r2SCAN gives Ti8CoOs3 [P4/mmm] a mean atomic volume of 15.1 Å^3/atom. r2SCAN gives triclinic Cs$_{8}$Mg$_{4}$MoO$_{4}$(SeO$_{4}$)$_{7}$·24H$_{2}$O [P1] a mean atomic volume of 12.4 Å^3/atom. r2SCAN gives trigonal Ba$_{7}$SnTa$_{32}$O$_{88}$ [P312] a mean atomic volume of 13.4 Å^3/atom. r2SCAN gives orthorhombic NbVO$_{5}$ [Pnma] a mean atomic volume of 16.5 Å^3/atom. HSE06 gives Cu2CdGeTe2S2 [C2] a mean atomic volume of 24.2 Å^3/atom. r2SCAN+rVV10 gives BaCu2ZnSe3 [P42/mmc] a mean atomic volume of 22.9 Å^3/atom. r2SCAN+U gives triclinic Na$_{12}$Co$_{4}$GeO$_{4}$(CO$_{3}$)$_{4}$(PO$_{4}$)$_{3}$ [P1] a mean atomic volume of 11.7 Å^3/atom. r2SCAN+rVV10 predicts that triclinic K$_{2}$GeSe$_{3}$ [P$\bar{1}$] has a mean atomic volume of 30.7 Å^3/atom.